formula	system	theory	remark	min. nonbonded d(F···Hf), F in adsorbate, Hf in surface [Å]	largest F-F bond length change, adsorbed minus free molecule [Å]
F2 adsorbed on fluorinated monoclinic HfO2(-111), with 18.3 F per nm²	coverage 0.76 per nm², intact	r2SCAN+rVV10	the surface is metastable, as it has a lower form; at best metastable, as a reacted form is lower in r2SCAN+rVV10	3.29	0.005